| Compound | Space group | Method | net magnetic moment μ [Bohr magnetons per atom] |
|---|---|---|---|
| ScO₂ | P4₂/mnm | PBE | 0.33 |
| CaMnBi₂ | P4/nmm | r2SCAN+rVV10 | 0.00 |